Computed values

| crystal | symmetry | functional | energy of formation [eV per atom] |
|---|---|---|---|
| Cd2Cu2SiGe | P-6m2 | mBEEF | 0.26 |